{"compound": "C4H8N3O4P", "space_group": "P1, No. 1", "system": "at p = 3 GPa", "method": "DFT (LDA)", "remark": "doubtful", "orientationally averaged effective hole mass (harmonic average) [m0]": 3.447}
{"compound": "IrMn", "space_group": "P4/mmm, No. 123", "system": "[110]–[001] shear strain: +1.2%", "method": "DFT-r2SCAN", "DOS within ~0.4 eV of EF [states/eV per atom]": 1.107, "strain energy Es [meV/atom]": 0.952, "shearing stress (τ) [GPa]": 1.848}
{"compound": "quaternary Heusler MnFeCoGa", "system": "(001) in-plane biaxial strain of +1.5%", "method": "LAK", "DOS within ~0.2 eV of EF [states/eV per atom]": 0.382, "average vF [10⁵ m/s]": 5.265, "electron spin polarization in an energy window around EF [%]": -8.34, "maximum local spin moment [μ_B]": 3.325}
{"compound": "Lu3PdNi2", "space_group": "P4/mmm, No. 123", "system": "biaxially strained by +2% in the (100) plane, cell otherwise fixed", "method": "DFT-r2SCAN", "mean nearest-neighbor separation [Å]": 2.898, "shortest center-to-vertex distance in the Lu coordination polyhedron [Å]": 2.879, "longest Lu–neighbour distance in the first coordination sphere [Å]": 3.612}